Calculated properties

[r2SCAN+rVV10] five-coordinate site of ScF3(100), reaction ScI* + F* + SiI4(g) → ScI2* + SiFI3(g) at a top Sc atom (originally bonded to 5 F), 1.62 nm² cell (remark: not checked against measurements; a state may be metastable; includes a rearrangement of the surface): reaction energy of the ligand's uptake = -0.45 eV